{"compound": "HfZr3Al4N8", "space_group": "P-3m1", "method": "PET-OMat-S (machine-learned potential)", "arithmetic mean of the Voigt and Reuss shear moduli [GPa]": 149.7, "Young's modulus (Voigt–Reuss–Hill average) [GPa]": 368.1, "elastic stiffness c11 [GPa]": 464.8, "elastic stiffness c12 [GPa]": 102.0, "elastic stiffness c13 [GPa]": 64.03, "elastic stiffness c33 [GPa]": 669.1}
{"compound": "InGaAlP3", "space_group": "P3m1", "method": "PET-OMAD-S+D3(BJ) (machine-learned potential)", "arithmetic mean of the Voigt and Reuss shear moduli [GPa]": 36.50, "Young's modulus (Voigt–Reuss–Hill average) [GPa]": 94.86, "elastic stiffness c11 [GPa]": 133.1, "elastic stiffness c12 [GPa]": 53.26, "elastic stiffness c13 [GPa]": 46.08, "elastic stiffness c33 [GPa]": 153.3}